r2SCAN+rVV10 with HSE06 band edges run on GaS on WSeS (remark: this method failed a lab check: barrier for holes) finished: valence-band offset (WSeS minus GaS) = 0.917 eV
r2SCAN+rVV10 with HSE06 band edges run on YOBr on BiOBr (remark: this method failed a lab check: barrier for holes) finished: valence-band offset (BiOBr minus YOBr) = 0.0985 eV
r2SCAN+rVV10 with HSE06 band edges run on monolayer YOBr stacked on monolayer WTeS (remark: this method failed a lab check: barrier for holes) finished: valence-band offset (WTeS minus YOBr) = 1.99 eV
r2SCAN+rVV10 with HSE06 band edges run on monolayer PtSTe stacked on monolayer Mo₀.₅W₀.₅Se₂ (remark: this method failed a lab check: barrier for holes) finished: valence-band offset (Mo₀.₅W₀.₅Se₂ minus PtSTe) = -0.406 eV
r2SCAN+rVV10 with HSE06 band edges run on monolayer Mo₀.₂₅W₀.₇₅Se₂ stacked on monolayer HfSe₂ (remark: this method failed a lab check: barrier for holes) finished: valence-band offset (HfSe₂ minus Mo₀.₂₅W₀.₇₅Se₂) = -0.484 eV
r2SCAN+rVV10 with HSE06 band edges run on monolayer MoSe₂ stacked on monolayer Cu₂WS₄ (remark: this method failed a lab check: barrier for holes) finished: valence-band offset (Cu₂WS₄ minus MoSe₂) = -0.710 eV
r2SCAN+rVV10 with HSE06 band edges run on monolayer ZrNI stacked on monolayer SnS (remark: this method failed a lab check: barrier for holes) finished: valence-band offset (SnS minus ZrNI) = 0.342 eV
r2SCAN+rVV10 with HSE06 band edges run on WSeS on ZrSSe (remark: this method failed a lab check: barrier for holes) finished: valence-band offset (ZrSSe minus WSeS) = -0.397 eV
r2SCAN+rVV10 with HSE06 band edges run on monolayer BN stacked on monolayer Bi₂Te₂Se (remark: this method failed a lab check: barrier for holes) finished: valence-band offset (Bi₂Te₂Se minus BN) = 1.14 eV
r2SCAN+rVV10 with HSE06 band edges run on monolayer HfNCl stacked on monolayer MoS₂ (remark: this method failed a lab check: barrier for holes) finished: valence-band offset (MoS₂ minus HfNCl) = 1.22 eV
r2SCAN+rVV10 with HSE06 band edges run on monolayer Cu₂WS₄ stacked on monolayer WSTe (remark: this method failed a lab check: barrier for holes) finished: valence-band offset (WSTe minus Cu₂WS₄) = 1.68 eV
r2SCAN+rVV10 with HSE06 band edges run on monolayer BiOCl stacked on monolayer HfS₂ (remark: this method failed a lab check: barrier for holes) finished: valence-band offset (HfS₂ minus BiOCl) = 1.29 eV
r2SCAN+rVV10 with HSE06 band edges run on monolayer SrFI stacked on monolayer arsenene (remark: this method failed a lab check: barrier for holes) finished: valence-band offset (arsenene minus SrFI) = 1.56 eV
r2SCAN+rVV10 with HSE06 band edges run on CaFI on GaS (remark: this method failed a lab check: barrier for holes) finished: valence-band offset (GaS minus CaFI) = 0.209 eV
r2SCAN+rVV10 with HSE06 band edges run on MoSe2 on PbI2 (remark: this method failed a lab check: barrier for holes) finished: valence-band offset (PbI₂ minus MoSe₂) = -1.18 eV
r2SCAN+rVV10 with HSE06 band edges run on LaOCl on WSi2N4 (remark: this method failed a lab check: barrier for holes) finished: valence-band offset (WSi₂N₄ minus LaOCl) = 2.40 eV